- Si-terminated C54 TiSi2(111) slab with As substituted at one Si site 4.4 Å below the surface, axes a < b < c: rev-vdW-DF2 (remark: the clean surface is partly reconstructed) height h of As above the top atoms of the bare surface -4.37 Å, displacement Δr of As from its nominal lattice site 0.03 Å, distance between As and the closest Ti atom 2.54 Å, distance between As and the closest Si atom 2.54 Å, Bader effective charge of As -0.85 e, largest shift in a host atom's position 0.12 Å
- C2H6 adsorbate on the silicon-terminated (112) face of tetragonal-phase MoSi2: rev-vdW-DF2 length of the C–H bond in the adsorbed state 1.10 Å, C-C bond length of the adsorbed species 1.53 Å
- Mo(110)-(2×1) with 0.5 ML of O in threefold hollow sites, surface Mo atom (bonded to 2 O and 10 Mo, and to C of the adsorbate; 1.1 Å below the adsorbate-free surface's top heavy atom) beside reacted AlMe2(OiPr) (split into C4H10AlO (on Mo and O) and CH3 (on Mo)), coverage 0.89 per nm²: r2SCAN on r2SCAN+rVV10 geometries (remark: other products may be lower) net Bader charge of the molybdenum atom in the ground state 0.75 e, final-state Bader charge of Mo, including the core-hole charge 0.28 e
- free-standing 1T-SnSe2 ML with O2 in place of one Se atom: rev-vdW-DF2 (remark: not checked against measurements) E^f[D^0] with O2 gas and solid Se as reservoirs -2.62 eV
- Si(001)-(2×1):H with non-rebonded SB steps, reaction SiHCl3(g) + H* → SiHCl2* + HCl(g) (exchange with a surface group; the two bonds swap partners) at a surface Si atom at a step's edge, 4.73 nm² cell: transition-state theory on HSE06-D3(BJ)//r2SCAN+rVV10 (remark: not checked against measurements) log10 of the surface reaction rate constant in s⁻¹, starting from the adsorbed state, at 800 °C 2.0, log10 of the surface reaction rate constant in s⁻¹, starting from the adsorbed state, at 1000 °C 3.6
- beta-Ga2O3 (space group C2/m), C on O's site next to a vacancy of O, charge +1, spin 1/2, on the O site with 3 Ga at a mean 1.91 Å and the O site with 4 Ga at a mean 2.01 Å, about Cs symmetry: PBEsol on HSE06 geometries (remark: this charge is never the stable one) total spin-up minus spin-down population of the C atoms 0.79 electrons, total spin-up minus spin-down population of the Ga atoms 0.05 electrons, total spin-up minus spin-down population of the O atoms 0.17 electrons
- Co atom inserted into amorphous InGaZnO4, mean over cells' lowest sites: HSE06 on r2SCAN geometries (remark: not checked against measurements; a learned potential made the glass) trap level Et − Ev (2+/3+) 1.00 eV
- amorphous-phase InGaZnO4, O atom (bonded to 1 In, 1 Ga and 1 Zn; 3.27 Å from the defect) at interstitial H (charge +1; as a hydroxyl; nearest metals In at 2.4 Å, In at 2.7 Å, Zn at 2.8 Å, Ga at 2.8 Å and In at 2.9 Å): HSE06 on r2SCAN geometries (remark: such values missed their lab check; a learned potential made the glass; the sign means little, as η is near 1) ¹⁷O quadrupolar coupling constant C_Q -3.63 MHz
- P21/c ZrO2 with 6.25% of the cations replaced by Ge, clamped to the polar phase's (001) plane at +3% biaxial strain, in its own lowest orientation, one quasi-random Zr30Ge2O64 cell: r2SCAN+rVV10 mean Ge charge state from Bader partitioning, positive for electron loss 2.50 e, mean Zr charge state from Bader partitioning, positive for electron loss 2.68 e, mean O charge state from Bader partitioning, positive for electron loss -1.34 e
- wurtzite AlN (space group P63mc), C on N's site next to a vacancy of N, charge +1, spin 1/2, about Cs symmetry, nucleus: Al with 3 N at 1.83 to 1.85 Å, with the most spin, mean of 2 alike: PBEsol on HSE06 geometries (remark: the isotropic part lacks core polarization) ²⁷Al isotropic hyperfine coupling constant 63.3 MHz, b(²⁷Al) = (A∥ − A_iso)/2 11.7 MHz
- gallium zinc oxide (amorphous, 1 Ga per 1 Zn), O atom (bonded to 2 Ga and 1 Zn; 3.91 Å from the defect) at interstitial H (charge -1; as a hydroxyl; nearest metals Ga at 2.3 Å, Zn at 2.5 Å, Zn at 2.8 Å, Zn at 2.9 Å and Zn at 3.0 Å): r²SCAN (remark: such values missed their lab check; a learned potential made the glass; metals trap two of the electrons, and in HSE06 such forms are almost never as stable as charge +1; includes a lasting rearrangement of the glass) ¹⁷O quadrupolar coupling constant C_Q 4.29 MHz, η (EFG) 0.59
- the gas-phase reaction Si(OMe)3(OSiH3) → Si(OMe)3 + OSiH3: a collision-limit estimate on CCSD(T)//PBE0-D3(BJ) (remark: not checked against measurements) log10 of an upper bound on the high-pressure rate constant in s⁻¹ at 200 °C -47.5, log10 of an upper bound on the high-pressure rate constant in s⁻¹ at 300 °C -35.8, log10 of an upper bound on the high-pressure rate constant in s⁻¹ at 400 °C -27.6
- Mo3Al (space group Pm-3n), free-standing 0.46 nm thick (111) film, 7 atomic layers, both faces Al-terminated: RPBE on rescaled r2SCAN geometries (remark: this method missed its lab check on elements' work functions) work function Φ 3.88 eV
- near-interface Si dangling bond with two O and one Si back-bonds at SiO2 on Si(001) (model 2), 0.9 Å into the amorphous SiO2 from interface 1, total charge 0, reaction: Si-H → bare Si + H in a nearby bond: HISS (remark: one path at one site in one model; the same calculation in HSE06 missed its lab check) energy difference between final and initial states, E_f − Ei 2.84 eV
- gaseous MoFCl, name: chlorofluoromolybdenum: ωB97M-V without VV10//ωB97X-D3(BJ) net dipole moment 2.57 D
- reaction cyclo[C(CH(CH3)2)CH(O)CHC(CH3)CHCH]* → cymene* + O* on Ru(0001), cymene: p-cymene: optB88-vdW//rev-vdW-DF2 (remark: not checked against measurements) reaction energy relative to isolated adsorbed species, without coadsorbate interactions -1.42 eV
- excess Cu atom in BPSG with B:P:Si = 3:2:14, charge 0, mean over cells' lowest sites: r²SCAN (remark: not checked against measurements; the glass is a bond-switching model) E_sol vs. bulk Cu 2.84 eV, insertion energy relative to an isolated Cu atom -1.06 eV
- isolated neutral Sc–Sn atom pair, lowest electronic state found, head-on collision, by centre-of-mass energy: scalar-relativistic CCSD(T) (remark: not checked against measurements) classical turning point at 1 eV 2.107 Å, classical turning point at 3 eV 1.944 Å, classical turning point at 10 eV 1.697 Å, classical turning point at 30 eV 1.433 Å, classical turning point at 100 eV 1.124 Å, classical turning point at 300 eV 0.846 Å
- adsorption structure of O2 on bare, non-hydroxylated m-ZrO2(-111), coverage 0.75 per nm², intact: RPBE-D3//r2SCAN+rVV10 (remark: not checked against measurements) binding energy to the surface (negative if bound) -0.09 eV
- WOCl4 adsorbed on fluorinated α-Al2O3(0001), with 15.3 bridging F per nm², coverage 0.73 per nm², intact: r2SCAN+rVV10 distortion energy of the surface on adsorption 0.00 eV, adsorbate strain energy (distortion/interaction analysis) 0.00 eV, interaction energy between the distorted adsorbate and distorted surface -0.47 eV, non-local van der Waals contribution to the adsorption energy -0.36 eV, adsorption ΔZPE 0.01 eV, highest adsorbate harmonic frequency 1061 cm^-1
- 1.85 at.% In-substituted Si (Fd-3m, impurity density 9.2×10²⁰ cm⁻³), periodic array of neutral dopants, at the undoped r2SCAN lattice, no spin-orbit coupling: TASK on r2SCAN geometries (remark: the same calculation in HSE06 missed its lab check) computed change in the gap between the host-like VBM and CBM on doping -0.254 eV
- tetragonal (P42/nmc) HfO2 with Ba on 3.12% of the cation sites and compensating vacancies on 1.56% of the O sites, clamped to the polar phase's (111) plane at -3% biaxial strain, in its own lowest orientation, one quasi-random Hf31BaO63 cell: HSE06 on r2SCAN+rVV10 geometries (remark: not checked against measurements; the tetragonal cell is distorted, and is tetragonal only on average) computed band gap (counting any defect levels) 5.82 eV
- Rh(111) with 4.0 F per nm² on its terrace, etch step *RhF + *F → RhF2(g) (the Rh is an adatom, and takes F from the terrace), 0.99 nm² cell: transition-state theory on rev-vdW-DF2//r2SCAN+rVV10 (remark: not checked against measurements; its electronic state is in doubt; r2SCAN+rVV10's magnetism here may be an artefact; the products lie above the transition state; the saddle may be that of another motion) log10 of the rate constant for crossing the barrier (in s⁻¹) at 25 °C 9.3, log10 of the rate constant for crossing the barrier (in s⁻¹) at 250 °C 10.7, log10 of the rate constant for crossing the barrier (in s⁻¹) at 600 °C 11.4
- Cu (space group Fm-3m), adsorbed atomic Cl on the (111) surface, unreconstructed, with the B step (close-packed, with a triangular microfacet), on the vicinal (332) surface with terraces 11.7 Å wide, one Cl per 7.6 Å of step, with Cl at the step, in an fcc hollow, bonded to 2 Cu of the step's edge and 1 Cu of the terrace: GGA-PBEsol (remark: not checked against measurements) ΔE vs. lowest-energy terrace site -0.28 eV